At the DFT (r2SCAN) level, SrBiO2Cl (#63) shows a magnitude of the Bi quadrupole coupling constant of 434 MHz, a highest ν_NQR(Bi) of 71.7 MHz, a principal EFG component V_zz at the O site of 5.72 ×10²¹ V/m², an oxygen electric field gradient (EFG) asymmetry parameter of 0.80, a magnitude of the O quadrupole coupling constant of 3.54 MHz and a highest ν_NQR(O) of 0.967 MHz.
According to DFT (r2SCAN), VMnRh6 (#123) has a magnitude of the Mn quadrupole coupling constant of 0.998 MHz and a highest ν_NQR(Mn) of 0.299 MHz.
At the DFT (r2SCAN) level, KBa2TcO6 (P21/c) shows a magnitude of the Ba quadrupole coupling constant of 37.8 MHz, a highest ν_NQR(Ba) of 18.9 MHz, a principal EFG component V_zz at the Tc site of -0.83 ×10²¹ V/m², a technetium electric field gradient (EFG) asymmetry parameter of 0.23, a magnitude of the Tc quadrupole coupling constant of 2.59 MHz and a highest ν_NQR(Tc) of 0.430 MHz.
At the DFT (r2SCAN) level, Ni2CoTe2 (#72) shows a magnitude of the Co quadrupole coupling constant of 6.74 MHz, a highest ν_NQR(Co) of 1.44 MHz, a principal EFG component V_zz at the Te site of 7.59 ×10²¹ V/m² and a tellurium electric field gradient (EFG) asymmetry parameter of 0.36.
At the DFT (r2SCAN) level, Ba2BiIrO6 (P-1) shows a magnitude of the Bi quadrupole coupling constant of 25.4 MHz and a highest ν_NQR(Bi) of 4.20 MHz.
At the DFT (r2SCAN) level, Ca3Ni4Al4 (#217) shows a magnitude of the Ni quadrupole coupling constant of 0.435 MHz, a highest ν_NQR(Ni) of 0.218 MHz, a principal EFG component V_zz at the Al site of -3.32 ×10²¹ V/m², an aluminum electric field gradient (EFG) asymmetry parameter of 0.00, a magnitude of the Al quadrupole coupling constant of 11.8 MHz and a highest ν_NQR(Al) of 3.53 MHz.
At the DFT (r2SCAN) level, Zr2Ru5B2Sb (#127) shows a magnitude of the B quadrupole coupling constant of 0.136 MHz, a highest ν_NQR(B) of 0.072 MHz, a principal EFG component V_zz at the Sb site of 15.4 ×10²¹ V/m², an antimony electric field gradient (EFG) asymmetry parameter of 0.00, a magnitude of the Sb quadrupole coupling constant of 203 MHz and a highest ν_NQR(Sb) of 60.8 MHz.
At the DFT (r2SCAN) level, LaZn4Ga2 (#65) shows a magnitude of the Ga quadrupole coupling constant of 16.6 MHz and a highest ν_NQR(Ga) of 8.37 MHz.
At the DFT (r2SCAN) level, Cs3BaCa2H9 (#164) shows a magnitude of the Ca quadrupole coupling constant of 0.170 MHz and a highest ν_NQR(Ca) of 0.036 MHz.
According to DFT (r2SCAN), Na2CuAlAs2 (#72) has a magnitude of the Cu quadrupole coupling constant of 2.60 MHz, a highest ν_NQR(Cu) of 1.32 MHz, a principal EFG component V_zz at the Al site of -0.30 ×10²¹ V/m², an aluminum electric field gradient (EFG) asymmetry parameter of 0.38, a magnitude of the Al quadrupole coupling constant of 1.05 MHz and a highest ν_NQR(Al) of 0.307 MHz.
According to DFT (r2SCAN), ScIrZn (#63) has a magnitude of the Zn quadrupole coupling constant of 29.4 MHz and a highest ν_NQR(Zn) of 8.77 MHz.
At the r²SCAN+U level, LiInNpCl6 (#163) shows a magnitude of the In quadrupole coupling constant of 28.0 MHz, a highest ν_NQR(In) of 4.66 MHz, a principal EFG component V_zz at the Cl site of 4.75 ×10²¹ V/m², a chlorine electric field gradient (EFG) asymmetry parameter of 0.83, a magnitude of the Cl quadrupole coupling constant of 9.39 MHz and a highest ν_NQR(Cl) of 5.20 MHz.
According to DFT (r2SCAN), Y6GeAs2S3 (C2/m) has a magnitude of the As quadrupole coupling constant of 13.6 MHz and a highest ν_NQR(As) of 6.82 MHz.
At the DFT (r2SCAN) level, Ca2MgPt4Si3 (#115) shows a magnitude of the Mg quadrupole coupling constant of 3.03 MHz and a highest ν_NQR(Mg) of 0.909 MHz.
At the DFT (r2SCAN) level, Sr2CaMoO6 (#12) shows a magnitude of the Ca quadrupole coupling constant of 1.39 MHz, a highest ν_NQR(Ca) of 0.298 MHz, a principal EFG component V_zz at the Mo site of 1.34 ×10²¹ V/m², a molybdenum electric field gradient (EFG) asymmetry parameter of 0.75, a magnitude of the Mo quadrupole coupling constant of 0.713 MHz and a highest ν_NQR(Mo) of 0.197 MHz.
At the r²SCAN+rVV10 level, Zr2VTe4 (#12) shows a magnitude of the V quadrupole coupling constant of 1.14 MHz and a highest ν_NQR(V) of 0.227 MHz.
According to DFT (r2SCAN), BaSrGdNbO6 (#2) has a magnitude of the Sr quadrupole coupling constant of 50.2 MHz and a highest ν_NQR(Sr) of 8.29 MHz.
According to DFT (r2SCAN), CaNi2As2 (#164) has a magnitude of the Ni quadrupole coupling constant of 17.9 MHz, a highest ν_NQR(Ni) of 8.96 MHz, a principal EFG component V_zz at the As site of -3.34 ×10²¹ V/m², an arsenic electric field gradient (EFG) asymmetry parameter of 0.00, a magnitude of the As quadrupole coupling constant of 25.2 MHz and a highest ν_NQR(As) of 12.6 MHz.
At the DFT (r2SCAN) level, Y5Sc4Ga4 (#87) shows a magnitude of the Ga quadrupole coupling constant of 11.7 MHz and a highest ν_NQR(Ga) of 6.26 MHz.
According to DFT (r2SCAN), Ti4GeSbN2 (P-6m2) has a magnitude of the Sb quadrupole coupling constant of 280 MHz, a highest ν_NQR(Sb) of 84.1 MHz, a principal EFG component V_zz at the N site of -0.34 ×10²¹ V/m², a nitrogen electric field gradient (EFG) asymmetry parameter of 0.00, a magnitude of the N quadrupole coupling constant of 0.169 MHz and a highest ν_NQR(N) of 0.127 MHz.
At the DFT (r2SCAN) level, CrMn2SnN (#123) shows a magnitude of the N quadrupole coupling constant of 0.519 MHz and a highest ν_NQR(N) of 0.390 MHz.
According to DFT (r2SCAN), TiV2Sn (#131) has a magnitude of the V quadrupole coupling constant of 2.81 MHz, a highest ν_NQR(V) of 0.594 MHz, a principal EFG component V_zz at the Sn site of -4.97 ×10²¹ V/m² and a tin electric field gradient (EFG) asymmetry parameter of 0.43.
At the r²SCAN+rVV10 level, CH3NH3InI3 (#6) shows a magnitude of the In quadrupole coupling constant of 48.0 MHz, a highest ν_NQR(In) of 7.99 MHz, a principal EFG component V_zz at the C site of 4.50 ×10²¹ V/m² and a carbon electric field gradient (EFG) asymmetry parameter of 0.01.
At the r²SCAN+U+rVV10 level, KCuMnCl5 (#15) shows a magnitude of the Cu quadrupole coupling constant of 76.0 MHz, a highest ν_NQR(Cu) of 38.0 MHz, a principal EFG component V_zz at the Mn site of -2.57 ×10²¹ V/m², a manganese electric field gradient (EFG) asymmetry parameter of 0.56, a magnitude of the Mn quadrupole coupling constant of 20.5 MHz and a highest ν_NQR(Mn) of 5.84 MHz.